First-principles data

Task: estimate the r2SCAN result for SiGe7P16 [R-3].
Answer: V/N 17 Å3/atom

Q: What does MACE-MPA-0 (machine-learned potential) give for rocksalt scandium mononitride (ε$_{biax}$ = -0.5% in the (001) plane)?
A: The min. optical phonon freq. at Γ (imag. as negative) is 280.8 cm^-1.